Computed values

Crystal  Space group  System  Functional  Remark  Isotropic component of the ⁹¹Zr hyperfine tensor [MHz]
monoclinic zirconium dioxide  P21/c, no. 14  Cl_O center, charge +2, spin 1/2, on the O site with 3 Zr at a mean 2.09 Å, about C1 symmetry, nucleus: Zr with 7 O at 2.06 to 2.30 Å and 1 Cl at 2.95 Å, 2.19 Å from the atom with the most spin  r2SCAN on HSE06 geometries  this charge is never the stable one; the isotropic part is numerically unsure by about 3 MHz; the isotropic part lacks core polarization; in a test radical the isotropic part was over 25% off the all-electron value  5.85